Calculated properties

| Compound | Symmetry | Case | Method | Remark | Result |
|---|---|---|---|---|---|
| triclinic C22H12N2O2S | P-1, triclinic | at 0.5 GPa | rVV10 | - | longest H–neighbour distance in the first coordination sphere 1.091 Å; ΔV/V0 -3.301 % |
| CdHg2ZnS4 | P3m1 | - | r²SCAN | - | average volume per atom 24 Å³ per atom |
| hexagonal Ni2ZrGe | P63/mmc, hexagonal | +1.6% isotropic strain within the (0001) plane | MS-PBEl | - | density of states within about 0.2 eV of the Fermi energy 0.651 states/eV per atom |
| hexagonal cuprous cyanide | P6mm, hexagonal | in the AuCN lattice | PBEsol+D3(BJ) | doubtful: it relaxed to a cell whose proportions differ from the given one's by over 8% | computed lowest direct band-gap energy E_dir 1.383 eV |
| rhombohedral UTlF6 | R-3, rhombohedral | - | PBEsol+SOC | - | largest atomic spin magnetic moment 0.835 Bohr magnetons; maximum absolute local orbital moment 0.943 Bohr magnetons |
| rhombohedral Li5HF4 | R-3m, rhombohedral | - | RPA@r2SCAN | - | formation energy per atom -2.6 eV/atom |
| orthorhombic Zn2NiO4 | Imma, orthorhombic | -0.75% isotropic strain within the (010) plane | r²SCAN | - | cell length a 5.717 Å; unit-cell parameter b 5.832 Å; c 8.454 Å; ρ 5.973 g cm⁻³; ⟨dNN⟩ 1.908 Å; min. Ni–1NN distance 1.864 Å |
| hexagonal Ba3As2Sb | P-62m, hexagonal | - | r²SCAN | - | computed lowest direct band-gap energy E_dir 0.643 eV |
| orthorhombic In8AsPS4 | Amm2, orthorhombic | - | r²SCAN | - | formation energy per atom -0.3 eV/atom |
| hexagonal Al3RuHf2 | P63/mmc, hexagonal | under uniaxial strain of +2.4% in the [11-20] direction | LDA | - | density of states within about 0.4 eV of the Fermi energy 0.789 states/eV per atom |
| Sn2ZrS3Te3 | P3m1 | - | r2SCAN+rVV10 | - | cell length a 3.863 Å; c 19.15 Å; ρ 5.418 g cm⁻³; ⟨dNN⟩ 2.738 Å; min. Sn–1NN distance 2.631 Å; longest Sn–neighbour distance in the first coordination sphere 2.899 Å |
| trigonal Sb3Ga3N5As | P3m1, trigonal | - | SCAN+rVV10 | - | density of states within about 0.4 eV of the Fermi energy 0.214 states/eV per atom |